Computed values

formula & space group & functional & result \\
\hline
orthorhombic Ho₆Co₂Al intermetallic & Immm & DFT (r2SCAN) & maximum sphere-projected spin moment ms without 4f moments 0.72 Bohr magnetons \\
NdCrGe3 & P63/mmc & DFT (r2SCAN) & maximum sphere-projected spin moment ms without 4f moments 2.71 Bohr magnetons; energy difference E_non-AM − EAM between the most stable non-altermagnetic and altermagnetic orders -70 meV per magnetic atom \\
GdFeO3-type TmVO₃ & - & r²SCAN+U & maximum sphere-projected spin moment ms without 4f moments 1.46 Bohr magnetons; mean spin splitting ⟨ΔEs⟩ of the filled bands (topmost 1 eV) 0.013 eV; mean spin-splitting energy over the first 1 eV of the unoccupied bands 0.003 eV; energy difference E_non-AM − EAM between the most stable non-altermagnetic and altermagnetic orders 3.5 meV per magnetic atom \\
HoCrTeO6 & P-31c & r²SCAN+U & maximum sphere-projected spin moment ms without 4f moments 2.42 Bohr magnetons \\
TlBa2PrCu2O7 & P4/mmm & r²SCAN+U & maximum sphere-projected spin moment ms without 4f moments 0.58 Bohr magnetons \\
tetragonal holmium cobalt carbide HoCoC & P4₂/mmc & DFT (r2SCAN) & maximum sphere-projected spin moment ms without 4f moments 1.32 Bohr magnetons; energy difference E_non-AM − EAM between the most stable non-altermagnetic and altermagnetic orders -137 meV per magnetic atom \\
Tb2Cr2C3 & C2/m & DFT (r2SCAN) & maximum sphere-projected spin moment ms without 4f moments 0.77 Bohr magnetons \\
hexagonal holmium manganese gallium silicide Ho₃Mn₃Ga₂Si & P-62m & DFT (r2SCAN) & maximum sphere-projected spin moment ms without 4f moments 3.85 Bohr magnetons \\
PmYU2P4 & P2/m & DFT (r2SCAN) & maximum sphere-projected spin moment ms without 4f moments 2.24 Bohr magnetons \\
CsEr6CI12 & R-3 & r²SCAN+rVV10 & maximum sphere-projected spin moment ms without 4f moments 0.19 Bohr magnetons \\
Ba2TmRuO6 & Fm-3m & DFT (r2SCAN) & maximum sphere-projected spin moment ms without 4f moments 1.56 Bohr magnetons \\
mullite-type PrMn₂O₅ & - & r²SCAN+U & maximum sphere-projected spin moment ms without 4f moments 3.28 Bohr magnetons; energy difference E_non-AM − EAM between the most stable non-altermagnetic and altermagnetic orders -3.2 meV per magnetic atom \\
Sm3CoGaS7 & P63 & DFT (r2SCAN) & maximum sphere-projected spin moment ms without 4f moments 2.44 Bohr magnetons; energy difference E_non-AM − EAM between the most stable non-altermagnetic and altermagnetic orders -3.5 meV per magnetic atom \\
orthorhombic neodymium manganese boride NdMnB₄ & Pbam & DFT (r2SCAN) & maximum sphere-projected spin moment ms without 4f moments 2.55 Bohr magnetons; energy difference E_non-AM − EAM between the most stable non-altermagnetic and altermagnetic orders -7.4 meV per magnetic atom \\
orthorhombic barium praseodymium nickel oxide BaPr₂NiO₅ & Immm & r²SCAN+U & maximum sphere-projected spin moment ms without 4f moments 1.62 Bohr magnetons \\
hexagonal terbium iron gallium sulfide Tb₃FeGaS₇ & P6₃ & DFT (r2SCAN) & maximum sphere-projected spin moment ms without 4f moments 3.33 Bohr magnetons; mean spin splitting ⟨ΔEs⟩ of the filled bands (topmost 1 eV) 0.018 eV; mean spin-splitting energy over the first 1 eV of the unoccupied bands 0.008 eV; energy difference E_non-AM − EAM between the most stable non-altermagnetic and altermagnetic orders 0.0 meV per magnetic atom \\
double perovskite Sm₂MgIrO₆ & - & DFT (r2SCAN) & maximum sphere-projected spin moment ms without 4f moments 0.45 Bohr magnetons; energy difference E_non-AM − EAM between the most stable non-altermagnetic and altermagnetic orders -4.4 meV per magnetic atom \\
triclinic promethium cobalt bromide Pm₆CoBr₁₀ & P-1 & r²SCAN+rVV10 & maximum sphere-projected spin moment ms without 4f moments 0.52 Bohr magnetons \\
monoclinic rubidium holmium neptunium selenide Rb₂Ho₂NpSe₆ & C2/m & r²SCAN+rVV10 & maximum sphere-projected spin moment ms without 4f moments 3.05 Bohr magnetons \\
tetragonal barium terbium manganese oxide BaTbMn₂O₅ & P4/nmm & r²SCAN+U & maximum sphere-projected spin moment ms without 4f moments 3.87 Bohr magnetons \\
orthorhombic holmium copper oxide Ho₂Cu₂O₅ & Pna2₁ & r²SCAN+U & maximum sphere-projected spin moment ms without 4f moments 0.67 Bohr magnetons; mean spin splitting ⟨ΔEs⟩ of the filled bands (topmost 1 eV) 0.009 eV; mean spin-splitting energy over the first 1 eV of the unoccupied bands 0.00 eV; energy difference E_non-AM − EAM between the most stable non-altermagnetic and altermagnetic orders 0.2 meV per magnetic atom \\
triclinic Sm₂Cu(SO₄)₂(TeO₃)₂ & P-1 & r²SCAN+U & maximum sphere-projected spin moment ms without 4f moments 0.72 Bohr magnetons \\
cubic barium samarium rhenium oxide Ba₂SmReO₆ & Fm-3m & DFT (r2SCAN) & maximum sphere-projected spin moment ms without 4f moments 0.85 Bohr magnetons \\
Nd3CoGaS7 & P63 & DFT (r2SCAN) & maximum sphere-projected spin moment ms without 4f moments 2.45 Bohr magnetons; energy difference E_non-AM − EAM between the most stable non-altermagnetic and altermagnetic orders -3.9 meV per magnetic atom \\